Within HSE06, ZrWSn2Se4S4 (space group P-1, triclinic) (remark: doubtful: the cell and its end members may not have kept one structure) is found to have a mixing energy relative to ZrWSn2S8 and ZrWSn2Se8 in the C2/m structure of 0.093 meV atom⁻¹.